DFT results

With r²SCAN+U, we obtain for BaNi4O8 [R-3m] a volume expansion upon Li insertion of -7.2 %, an average Li intercalation voltage of 2.83 V, a mean binding energy of lithium atoms occupying interstitial voids of 2.83 eV/atom, an inserted Li per f.u. of 2 and an energy above the convex hull of competing phases when fully loaded with lithium of 135 meV/atom.

With r²SCAN+U, we obtain for F6NiRh [R-3] a volume expansion upon Li insertion of 6.5 %, an average Li intercalation voltage of 4.80 V, a mean binding energy of lithium atoms occupying interstitial voids of 4.80 eV/atom, an inserted Li per f.u. of 1 and an energy above the convex hull of competing phases when fully loaded with lithium of 45 meV/atom.

With r²SCAN+U, we obtain for cobalt(III) phosphate [Cc] a volume expansion upon Li insertion of -9.6 %, an average Li intercalation voltage of 4.60 V, a mean binding energy of lithium atoms occupying interstitial voids of 4.60 eV/atom, an energy above the convex hull of competing phases when fully loaded with lithium of 6 meV/atom and an average Li insertion potential of 4.60 V.

With r²SCAN+U, we obtain for α-quartz-type iron(III) phosphate a volume expansion upon Li insertion of -5.2 %, an average Li intercalation voltage of 3.17 V, a mean binding energy of lithium atoms occupying interstitial voids of 3.17 eV/atom, an inserted Li per f.u. of 1 and an energy above the convex hull of competing phases when fully loaded with lithium of 29 meV/atom.

Calculations on gamma-manganese(IV) oxide [C2/m] with r²SCAN+U yield a volume expansion upon Li insertion of 10.6 %, an average Li intercalation voltage of 3.39 V, a mean binding energy of lithium atoms occupying interstitial voids of 3.39 eV/atom, an energy above the convex hull of competing phases when fully loaded with lithium of 12 meV/atom and an average Li insertion potential of 3.39 V.

Calculations on yttrium chromate(V) [I41/amd] with r²SCAN+U yield a volume expansion upon Li insertion of 3.1 %, an average Li intercalation voltage of 2.49 V, a mean binding energy of lithium atoms occupying interstitial voids of 2.49 eV/atom, an inserted Li per f.u. of 0.5 and an energy above the convex hull of competing phases when fully loaded with lithium of 70 meV/atom.